Calculated properties

Nb2W3C2N3 (P-6m2, No. 187), +2% biaxial strain in the (0001) plane | SCAN | D(E) averaged from about 0.2 eV below to about 0.2 eV above EF 0.239 states/eV per atom